DFT results

a-Ge–Se–S (48 at.% Ge, 5 at.% Se and 47 at.% S) / r2SCAN+rVV10 (remark: a learned potential made the glass) / average Born effective charge of Ge 2.20 e / average Born effective charge of S -2.09 e / average Born effective charge of Se -1.79 e